hybrid DFT (HSE06) predicts that a sheet of GaAl3N3Sb (P3m1) (1 layer) (remark: doubtful) has a WF of 4.7 eV.

SG4 predicts that a (100) slab of ordered Y2Si0.5Ge0.5S (I-4m2) (11.3-Å-thick slab) has a WF of 3.7 eV.